In the lab, HgTe (F-43m) shows a density of 8.17 g/cm³. With DFT-PBEsol, we obtain for coloradoite (mercury telluride) a density of 7.90 g/cm³, an energy above competing phases of -145 meV/atom and a states at Fermi level of 0.01 per eV per atom.
Calculations on Ag2PbTe2S (Cmc2_1, #36) with r2SCAN+rVV10 yield a density of 6.39 g/cm³, an energy above competing phases of 198 meV/atom and a cohesive energy of 2.97 eV/atom.
Calculations on AlTi2O5 (Cmcm, #63) with r2SCAN+U yield a density of 3.86 g/cm³ and an energy above competing phases of 37 meV/atom.
Calculations on Ho2GeCl2 (P-3m1) with DFT-HSE06 yield a density of 5.50 g/cm³ and an energy above competing phases of -10 meV/atom.
With DFT-r2SCAN, we obtain for Nb2WMo (Fm-3m) a density of 11.54 g/cm³, an energy above competing phases of 16 meV/atom, a cohesive energy of 6.70 eV/atom and a states at Fermi level of 0.53 per eV per atom.
Calculations on Pu2Sn (P6_3/mmc, #194) with DFT-r2SCAN yield a density of 12.11 g/cm³, an energy above competing phases of -4 meV/atom, a cohesive energy of 3.84 eV/atom and a states at Fermi level of 2.34 per eV per atom.
Calculations on Mg6IrBi2 (P-62m) with DFT-r2SCAN yield a density of 6.11 g/cm³, an energy above competing phases of 44 meV/atom, a cohesive energy of 2.73 eV/atom and a states at Fermi level of 0.49 per eV per atom.
Calculations on ScNiH4 (Cmc2_1, #36) with DFT-r2SCAN yield a density of 4.19 g/cm³, an energy above competing phases of 2 meV/atom, a cohesive energy of 3.45 eV/atom and a states at Fermi level of 0.17 per eV per atom.
With DFT-r2SCAN, we obtain for Sc2AsTe (R-3m, #166) a density of 5.29 g/cm³, an energy above competing phases of 38 meV/atom, a cohesive energy of 4.80 eV/atom and a states at Fermi level of 0.47 per eV per atom.
With DFT-r2SCAN, we obtain for RbRh2As2 (I4/mmm, #139) a density of 6.48 g/cm³, an energy above competing phases of -131 meV/atom, a cohesive energy of 4.18 eV/atom and a states at Fermi level of 0.30 per eV per atom.
With DFT-r2SCAN, we obtain for Ag2Zn7 (Cmcm, #63) a density of 8.45 g/cm³, an energy above competing phases of -2 meV/atom, a cohesive energy of 1.82 eV/atom and a states at Fermi level of 0.19 per eV per atom.
Calculations on CaSnN2 (Pna2_1, #33) with DFT-r2SCAN yield a density of 4.70 g/cm³, an energy above competing phases of 25 meV/atom and a cohesive energy of 4.31 eV/atom.
Calculations on BaCu2As2 (I4/mmm, #139) with r2SCAN+rVV10 yield a density of 6.73 g/cm³, an energy above competing phases of 6 meV/atom, a cohesive energy of 3.95 eV/atom and a states at Fermi level of 0.46 per eV per atom.
Calculations on alpha-cobalt metavanadate with r2SCAN+U yield a density of 4.24 g/cm³ and an energy above competing phases of -5 meV/atom.
Calculations on MgIn5S8 (R-3m, #166) with DFT-r2SCAN yield a density of 4.38 g/cm³, an energy above competing phases of 33 meV/atom, a cohesive energy of 3.53 eV/atom and a states at Fermi level of 0.19 per eV per atom.
Calculations on chalcopyrite BeGeAs2 with DFT-r2SCAN yield a density of 4.85 g/cm³, an energy above competing phases of -65 meV/atom and a cohesive energy of 3.59 eV/atom.
With r2SCAN+U, we obtain for MgFeO(BO3) warwickite a density of 3.81 g/cm³ and an energy above competing phases of 8 meV/atom.
With DFT-r2SCAN, we obtain for La3Ga5GeO14 (P321) a density of 5.93 g/cm³, an energy above competing phases of 0 meV/atom and a cohesive energy of 5.67 eV/atom.
With r2SCAN+rVV10, we obtain for TlLa4Te3 (I4/mmm, #139) a density of 6.96 g/cm³, an energy above competing phases of -9 meV/atom, a cohesive energy of 4.90 eV/atom and a states at Fermi level of 0.37 per eV per atom.
With DFT-r2SCAN, we obtain for YZrSn (P4/nmm, #129) a density of 6.29 g/cm³, an energy above competing phases of -12 meV/atom, a cohesive energy of 5.07 eV/atom and a states at Fermi level of 0.62 per eV per atom.
With DFT-r2SCAN, we obtain for Mn3AlC (Pm-3m) a density of 5.46 g/cm³, an energy above competing phases of -8 meV/atom, a cohesive energy of 4.36 eV/atom and a states at Fermi level of 0.52 per eV per atom.
Calculations on CaMg4Ag2 (I4/mmm, #139) with DFT-r2SCAN yield a density of 3.86 g/cm³, an energy above competing phases of 110 meV/atom, a cohesive energy of 2.18 eV/atom and a states at Fermi level of 0.41 per eV per atom.
Experiment gives YAl (Cmcm) a density of 3.921 g/cm³ (X-ray density). With DFT-r2SCAN, we obtain for B2 YAl a density of 4.12 g/cm³, a cohesive energy of 4.29 eV/atom and a states at Fermi level of 0.315 per eV per atom.
With DFT-r2SCAN, we obtain for GdHIF (R-3m) a density of 6.41 g/cm³, an energy above competing phases of 43 meV/atom and a cohesive energy of 4.35 eV/atom.